Calculated properties

crystal; symmetry; system; theory; calculated ε(lowest unoccupied) − ε(highest occupied) [eV]
As5 Ga1 In5 N1; P1; substitutional Al impurity at the In site (Al_In) (site 5 of 5), substitution level 1/10; HISS; 0.042
Ge1 Si10 Sn1; Pmm2; substitutional Al impurity at the Si site (Al_Si) (site 7 of 10), substitution level 1/20; DFT-PBEsol; 0.000
Cs4BeP2; R-3m; neutral Be vacancy, 28-atom cell; DD-RSH-CAM; 1.363
TlSe-type InGaTe₂; I4/mcm; substitutional Sn impurity at the Te site (Sn_Te), substitution level 1/16; DFT (LDA); 0.094